First-principles data

Compound, Symmetry, Case, measured, Functional, Remark, Result
intermetallic La5Ga2, #72, -, -, WC, doubtful: it includes the strain energy of another functional's geometry, enthalpy of formation -0.32 eV atom⁻¹
Mg5Ga2 (pentamagnesium digallide), #15, "Cd substitutional on Ga, 1 in every 8 substituted", -, AM05, doubtful: it includes the strain energy of another functional's geometry, ΔE_sub 0.28 eV
EuOBr, P4/nmm, -, -, HSE06, doubtful: it includes the strain energy of another functional's geometry, enthalpy of formation -2.59 eV atom⁻¹
intermetallic SrPt2GaAl, #119, -, -, r²SCAN+SOC, doubtful: it includes the strain energy of another functional's geometry, enthalpy of formation -0.96 eV atom⁻¹
Ca1 Fe2 P1 Si1, #107, "neutral Si antisite on the Fe site, 25 atoms per supercell, pure elements as reference", -, r²SCAN, -, defect formation energy 1.20 eV
Sc5Ag4Al, P4/mmm, "(110) surface, 4.8 Å film", -, LDA, -, electron work function 3.88 eV
Ta2Nb4MoC7 (tantalum niobium molybdenum carbide), #166, -, -, r²SCAN+SOC, -, average DOS within approximately ±0.4 eV of the Fermi level 0.379 states/eV per atom
Ga2Te5 (digallium pentatelluride), #87, "Ta substitutional on Te (3-fold site), 1 in every 20 substituted", -, r²SCAN, -, lattice parameter a 8.078 Å; unit cell dimension c 6.808 Å; average of the 2 shortest interatomic distances from the doping site 2.671 Å; relative change in mean atomic volume -3.200 %
(100)-oriented intermetallic NbW8 surface, #139, 9.5-Å-thick slab, -, HSE12, -, electron work function 4.34 eV
MgCdTe2, Pmn21, "neutral Mg vacancy, 32-atom cell, from the pure elements", -, HSE06, doubtful: it includes the strain energy of another functional's geometry, defect formation energy 4.64 eV
(100)-oriented intermetallic ScHfIr2 surface, #139, 8.8-Å-thick slab, -, HSE06, -, calculated energy gap 0.00 eV
As2 In3 Sb1, #164, "neutral In antisite on the As site, 24 atoms per supercell, pure elements as reference", -, mBEEF, doubtful: it includes the strain energy of another functional's geometry, defect formation energy 0.49 eV
Ba3Ni2O6 (barium nickel oxide), #139, -, -, HSE06, -, average DOS within approximately ±0.4 eV of the Fermi level 0.220 states/eV per atom; near-E_F spin polarization 82.09 %; largest on-site spin moment 1.203 Bohr magnetons
Cd5STe4, Cm, "neutral Cd vacancy (site 3 of 5), 30-atom cell", -, HSE06, "doubtful: the moment doesn't fit the electron count, so bands are partly filled on this k-mesh", calculated max. energy gap near E_F 1.261 eV; calculated E_LUMO − E_HOMO 0.000 eV; cell spin magnetic moment 0.505 Bohr magnetons; largest on-site spin moment 0.122 Bohr magnetons
intermetallic ZrNiBi, #63, -, -, LDA, doubtful: it includes the strain energy of another functional's geometry, enthalpy of formation -0.41 eV atom⁻¹
Au1 Ba1 Sb1 Se3, #11, -, -, PBEsol, -, lowest zone-centre optic mode frequency (negative when imaginary) 19.60 cm^-1
layered perovskite distrontium titanate, -, "W substitutional on Ti, 1 in every 9 substituted", -, LDA, doubtful: it includes the strain energy of another functional's geometry, ΔE_sub 3.59 eV
intermetallic Ru2Co, #164, -, -, PBEsol+SOC, -, average DOS within approximately ±0.2 eV of the Fermi level 1.347 states/eV per atom; largest on-site spin moment 0.882 Bohr magnetons; maximum absolute local orbital moment 0.053 Bohr magnetons
C3 Si2 Ta1, #119, -, -, PET-OMAD-S (machine-learned potential), -, V/N 11.6 A^3/atom
TaNb2WS8 (tantalum niobium tungsten sulfide), #160, "neutral Ta antisite on the Nb site (site 2 of 2), supercell of 36 atoms", -, vdW-DF-cx, -, average DOS within approximately ±0.4 eV of the Fermi level 0.523 states/eV per atom
rhombohedral potassium metaniobate, -, "Ta substitutional on K, 1 in every 7 substituted", -, MS-PBEl, doubtful: it includes the strain energy of another functional's geometry, ΔE_sub 3.31 eV
intermetallic V3Cr5, #65, "neutral Cr vacancy (site 1 of 3), supercell of 32 atoms", -, r²SCAN, -, average outward displacement of the defect's nearest neighbors -0.024 Å; maximum atomic displacement in the host lattice 0.025 Å
B2 CoFe, #221, -, ordered moment = 2.9 μB (for Fe), LDA, -, average DOS within approximately ±0.4 eV of the Fermi level 1.073 states/eV per atom; near-E_F spin polarization -65.54 %; largest on-site spin moment 2.595 Bohr magnetons
I1 Mo3 S3, #148, "Te substitutional on I, 1 in every 4 substituted", -, HSE06, -, average DOS within approximately ±0.4 eV of the Fermi level 0.390 states/eV per atom